First-principles data

When Ba₂HfFeO₆ (Fm3̄m) is calculated with HISS, the max. atomic spin moment ms is 3.889 Bohr magnetons. When a nanosheet of Mg₂MnI₆ (P3̄1m) (2 layers) is calculated with LDA+U, the max. atomic spin moment ms is 4.552 Bohr magnetons.